DFT results

amorphous In-Ga-Zn oxide (In:Ga:Zn = 5:1:3), O atom (bonded to 2 In and 2 Ga; to 1 In and 2 Ga without the defect; 3.77 Å from the defect) at an O vacancy holding two H (charge 0; as two H on metals; the missing O was bonded to 2 In and 2 Zn; nearest metals In at 2.1 Å, Zn at 2.3 Å, In at 2.4 Å, Zn at 2.6 Å and Zn at 3.7 Å) by LAK on r2SCAN geometries (remark: such values missed their lab check; a learned potential made the glass) → ¹⁷O QCC (C_Q) 3.83 MHz